DFT results

BaPdH2 in P4/mbm / DFT-r2SCAN / heat of formation: -0.6 eV/atom
LiSrSb in P6_3/mmc / DFT-HSE06 / heat of formation: -1.1 eV/atom